Crystal, Space group, Method, Result
BaSrPb₂S₄O₁₆, Pm, DFT-PBE, mean distance from Ba to its 10 nearest neighbours 2.882 Å; mean distance from Sr to its 10 nearest neighbours 2.795 Å
BaSrCoMnO₅, Pmmm, DFT-PBE, mean distance from Ba to its 10 nearest neighbours 2.789 Å